Calculated properties

When In1 Ni1 Sb1 (F-43m) is calculated with PBEsol+DMFT, the maximum long-time d-shell magnetic moment in the paramagnetic phase is 0.052 Bohr magnetons and the max. d-shell μ_inst is 0.953 Bohr magnetons.

When the V_Co^× defect in Co1 Mg1 N1 Ni2 (P4/mmm) (supercell size: 30 atoms) is calculated with PBEsol+DMFT, the maximum long-time d-shell magnetic moment in the paramagnetic phase is 0.903 Bohr magnetons and the max. d-shell μ_inst is 1.567 Bohr magnetons.

We ran PBEsol+DMFT on the (110) face of C1 N3 Ti4 (P2/c) (7.6 Å slab) and found that its maximum long-time d-shell magnetic moment in the paramagnetic phase is 0.072 Bohr magnetons, its max. d-shell μ_inst is 1.484 Bohr magnetons and its m*/m_band is 1.146.

When Ir4 Mn1 (I4/m) is calculated with PBEsol+DMFT (remark: not the ground state), the maximum long-time d-shell magnetic moment in the paramagnetic phase is 2.844 Bohr magnetons and the max. d-shell μ_inst is 3.222 Bohr magnetons.

We ran PBEsol+DMFT on the Ga_Zn defect (14-fold site) in Hf1 Ni1 Rh4 Zn2 (P4/mmm) (1 out of 8) and found that its maximum long-time d-shell magnetic moment in the paramagnetic phase is 0.648 Bohr magnetons and its max. d-shell μ_inst is 1.163 Bohr magnetons.

We ran PBEsol+DMFT on Cu2MoBr6 (R-3) and found that its maximum long-time d-shell magnetic moment in the paramagnetic phase is 2.178 Bohr magnetons and its max. d-shell μ_inst is 2.631 Bohr magnetons.

When a sheet of VS2 (Cmce) (2 layers) is calculated with PBEsol+DMFT, the maximum long-time d-shell magnetic moment in the paramagnetic phase is 0.459 Bohr magnetons, the max. d-shell μ_inst is 1.804 Bohr magnetons and the m*/m_band is 1.481.

We ran PBEsol+DMFT on FeCuO (P4/nmm) (remark: not the ground state) and found that its maximum long-time d-shell magnetic moment in the paramagnetic phase is 3.711 Bohr magnetons and its max. d-shell μ_inst is 3.773 Bohr magnetons.

We ran PBEsol+DMFT on the (100) surface of CaCo2Si2N (I4/mmm) (3.7 Å film) and found that its maximum long-time d-shell magnetic moment in the paramagnetic phase is 0.436 Bohr magnetons, its max. d-shell μ_inst is 1.422 Bohr magnetons and its m*/m_band is 1.794.

We ran PBEsol+DMFT on the Co_Cu defect in wurtzite-stannite Cu2ZnGeS4 (25% Co substitution) and found that its maximum long-time d-shell magnetic moment in the paramagnetic phase is 1.895 Bohr magnetons and its max. d-shell μ_inst is 1.970 Bohr magnetons.

When a (110) thin film of Cu4 Ni1 (~8 Å thick ({210} of the parent cubic lattice), outermost Cu replaced by Ru) is calculated with PBEsol+DMFT, the maximum long-time d-shell magnetic moment in the paramagnetic phase is 1.386 Bohr magnetons, the max. d-shell μ_inst is 1.918 Bohr magnetons and the m*/m_band is 2.638.

We ran PBEsol+DMFT on Nb6MnRh (Pm-3) and found that its maximum long-time d-shell magnetic moment in the paramagnetic phase is 1.038 Bohr magnetons and its max. d-shell μ_inst is 2.421 Bohr magnetons.

We ran PBEsol+DMFT on the V_Na^× defect (site 1 of 2) in Cr1 Na2 Sc1 Se4 (P2/m) (supercell size: 32 atoms) and found that its maximum long-time d-shell magnetic moment in the paramagnetic phase is 3.274 Bohr magnetons and its max. d-shell μ_inst is 3.478 Bohr magnetons.

When the V_Fe^× defect in Fe1 Ir2 (P2_1/m) (supercell size: 24 atoms) is calculated with PBEsol+DMFT, the maximum long-time d-shell magnetic moment in the paramagnetic phase is 1.551 Bohr magnetons and the max. d-shell μ_inst is 2.296 Bohr magnetons.

We ran PBEsol+DMFT on the Mn_Fe defect in Fe4 Ta1 V1 (F-43m) (1 out of 16) and found that its maximum long-time d-shell magnetic moment in the paramagnetic phase is 0.565 Bohr magnetons and its max. d-shell μ_inst is 2.076 Bohr magnetons.

We ran PBEsol+DMFT on a two-dimensional (2D) nanosheet of 1T'-MoTe2 (1 ML) and found that its maximum long-time d-shell magnetic moment in the paramagnetic phase is 0.013 Bohr magnetons, its max. d-shell μ_inst is 1.752 Bohr magnetons and its m*/m_band is 1.078.